Calculated properties

monoclinic Ge$_2$Si$_2$TiZr in P2, (001)-plane biaxial strain: +1%, cell clamped out of plane by r2SCAN meta-GGA -> near-Fermi-level density of states (DOS, window half-width ≈ 0.4 eV) 0.351 states/eV per atom, E$_{strained}$ − E$_{unstrained}$ 2.618 meV per atom, avg. in-plane stress (+ = tension) 2.726 GPa
trigonal C$_3$Ge$_3$NbSi$_5$ in P3m1, biaxial ε$_∥$ = +1.2%, (0001) plane by GFN1-xTB (tight binding) -> near-Fermi-level density of states (DOS, window half-width ≈ 0.4 eV) 0.528 states/eV per atom, E$_{strained}$ − E$_{unstrained}$ 2.096 meV per atom, avg. in-plane stress (+ = tension) 1.712 GPa
Ti2Nb3CrN6 in P3m1, +2% uniaxial strain along [11-20], other dimensions held by WC -> near-Fermi-level density of states (DOS, window half-width ≈ 0.4 eV) 0.429 states/eV per atom, spin polarisation of the electronic states near the Fermi level -1.64 %, highest spin moment of any atom 2.232 μ_B
rhombohedral Nb$_2$S$_2$SeTe in R3m, (0001)-plane biaxial strain: +1.5%, cell clamped out of plane by DFT-LDA -> near-Fermi-level density of states (DOS, window half-width ≈ 0.4 eV) 0.738 states/eV per atom
V7Fe6 in R-3m by GGA-PBEsol -> near-Fermi-level density of states (DOS, window half-width ≈ 0.4 eV) 1.300 states/eV per atom, spin polarisation of the electronic states near the Fermi level -6.58 %, highest spin moment of any atom 0.874 μ_B
TaW2MoS8 in P3m1 by r²SCAN+rVV10 -> near-Fermi-level density of states (DOS, window half-width ≈ 0.4 eV) 0.166 states/eV per atom
cubic nickel cobalt sulfide in Fd$\bar{3}$m by r2SCAN meta-GGA -> near-Fermi-level density of states (DOS, window half-width ≈ 0.4 eV) 0.532 states/eV per atom
trigonal C$_4$Ge$_2$Hf$_3$Pb$_3$ in P3m1 by r²SCAN+rVV10 -> near-Fermi-level density of states (DOS, window half-width ≈ 0.4 eV) 0.332 states/eV per atom
hexagonal Ga$_3$Hf$_3$Ti$_2$ in P6$_3$/mcm, (0001)-plane biaxial strain: +2.4%, cell clamped out of plane by revPBE (remark: doubtful: the average over energy may be far from the value at the Fermi level itself, and can even change the other way) -> near-Fermi-level density of states (DOS, window half-width ≈ 0.4 eV) 0.924 states/eV per atom
tungsten telluride, two-dimensional crystal by GGA-PBEsol -> near-Fermi-level density of states (DOS, window half-width ≈ 0.4 eV) 0.224 states/eV per atom
monoclinic PtS$_4$Ti in C2/m, 3 GPa by PBE+D3(BJ) -> near-Fermi-level density of states (DOS, window half-width ≈ 0.4 eV) 0.441 states/eV per atom
Mo3ReS7Te in Cm, +1.5% biaxial strain in the (100) plane by revTPSS -> near-Fermi-level density of states (DOS, window half-width ≈ 0.4 eV) 0.245 states/eV per atom
trigonal Al$_2$C$_4$Mo$_3$Ti$_3$ in P$\bar{3}$m1, 4 GPa by GGA-PBE (remark: doubtful: the average over energy may be far from the value at the Fermi level itself, and can even change the other way) -> near-Fermi-level density of states (DOS, window half-width ≈ 0.4 eV) 0.443 states/eV per atom
orthorhombic MnO$_4$V in Cmcm, uniaxial strain ε = +3% along [100] by BLYP -> near-Fermi-level density of states (DOS, window half-width ≈ 0.4 eV) 0.425 states/eV per atom, spin polarisation of the electronic states near the Fermi level -61.18 %, highest spin moment of any atom 2.035 μ_B
orthorhombic HfSi$_6$Ti$_4$Zr$_5$ in Amm2 by GGA-PBE -> near-Fermi-level density of states (DOS, window half-width ≈ 0.4 eV) 0.597 states/eV per atom
La2Zn17 in R-3m, +2.25% uniaxial strain along [1-100], other dimensions held by DFT-LDA -> near-Fermi-level density of states (DOS, window half-width ≈ 0.4 eV) 0.268 states/eV per atom